First-principles data

r2SCAN+rVV10 predicts that rhombohedral KMoAsS (#160) has a ΔE$_f$ of -0.73 eV per atom.
r2SCAN predicts that orthorhombic WFeSi$_2$ (#55) has a ΔE$_f$ of -0.17 eV per atom.
r2SCAN gives monoclinic ZnIn$_2$SiN$_4$ (#4) a ΔE$_f$ of -0.45 eV per atom.
r2SCAN+rVV10 gives monoclinic InTaS$_4$ (#13) a ΔE$_f$ of -0.87 eV per atom.
r2SCAN+U gives monoclinic CuGeO$_3$ (#9) a ΔE$_f$ of -1.35 eV per atom.
r2SCAN predicts that triclinic ZrNb$_2$O$_5$ (#2) has a ΔE$_f$ of -2.98 eV per atom.
r2SCAN gives MnSiN2 (I-42d) a ΔE$_f$ of -1.05 eV per atom.
r2SCAN predicts that triclinic VAsO$_5$ (#1) has a ΔE$_f$ of -1.67 eV per atom.
r2SCAN predicts that trigonal NaFeCuAsTe (#156) has a ΔE$_f$ of -0.33 eV per atom.
r2SCAN+rVV10 gives rhombohedral Ni$_3$PdSb$_3$ (#166) a ΔE$_f$ of -0.25 eV per atom.
r2SCAN+rVV10 gives monoclinic MgGa$_2$TiO$_6$ (#13) a ΔE$_f$ of -2.71 eV per atom.
r2SCAN+rVV10 predicts that orthorhombic PbSnSe$_3$ (#62) has a ΔE$_f$ of -0.42 eV per atom.
r2SCAN gives hexagonal Rb$_3$AgO (#194) a ΔE$_f$ of -0.59 eV per atom.
r2SCAN+rVV10 gives monoclinic RhZrSbSe$_5$ (#10) a ΔE$_f$ of -0.71 eV per atom.
r2SCAN predicts that monoclinic Ir$_4$B (#11) has a ΔE$_f$ of -0.12 eV per atom.
r2SCAN+rVV10 predicts that triclinic MnFeSe$_2$I (#2) has a ΔE$_f$ of -0.55 eV per atom.
r2SCAN gives monoclinic In$_3$Ge$_2$ (#10) a ΔE$_f$ of 0.05 eV per atom.
r2SCAN predicts that triclinic BaAl$_2$O$_3$(TeO$_3$) (#2) has a ΔE$_f$ of -2.60 eV per atom.
r2SCAN+rVV10 predicts that orthorhombic YAu$_4$P$_2$F (#64) has a ΔE$_f$ of -1.04 eV per atom.
r2SCAN predicts that MnGe (P63/mmc) (no spin) has a ΔE$_f$ of 0.30 eV per atom.
r2SCAN+U+rVV10 predicts that triclinic CuFeO(OH)$_2$F (#2) has a ΔE$_f$ of -1.40 eV per atom.
r2SCAN gives orthorhombic SrSn (#63) a ΔE$_f$ of -0.80 eV per atom.
r2SCAN predicts that monoclinic AgO (#12) has a ΔE$_f$ of -0.13 eV per atom. When Ag2O2 (P21/c) is measured, the formation enthalpy is -24.3 kJ/mol (single crystal, 298 K).
r2SCAN+rVV10 predicts that hexagonal Cu$_2$PF (#191) has a ΔE$_f$ of -0.65 eV per atom.
r2SCAN+rVV10 predicts that tetragonal Be$_3$Sb$_2$P$_4$ (#119) has a ΔE$_f$ of -0.17 eV per atom.
r2SCAN gives Li5BO4 (Pbca) a ΔE$_f$ of -2.23 eV per atom.
r2SCAN gives monoclinic GaZr$_2$MoN$_5$ (#6) a ΔE$_f$ of -1.09 eV per atom.
r2SCAN gives Y2Zn2TaN5 (Cmc21) (no spin) a ΔE$_f$ of -1.14 eV per atom.
r2SCAN+rVV10 gives Cr2InAs3 (P-6m2) a ΔE$_f$ of -0.31 eV per atom.
r2SCAN+rVV10 predicts that rhombohedral NaVSe$_2$ (#166) has a ΔE$_f$ of -1.15 eV per atom.
r2SCAN+rVV10 gives orthorhombic Zr$_2$OSe$_3$ (#62) a ΔE$_f$ of -2.05 eV per atom.
r2SCAN predicts that monoclinic ScGaO$_2$ (#12) has a ΔE$_f$ of -2.77 eV per atom.